DFT results

formula, case, functional, N(E) within ~0.4 eV of E_F [states/eV per atom], total spin moment m_s of the cell [Bohr magnetons], maximum atom-resolved spin moment [Bohr magnetons]
A15 Cr3Si, "neutral Cr vacancy defect (VCr), 32-atom cell", GGA-PBEsol, 0.725, 0.036, 0.029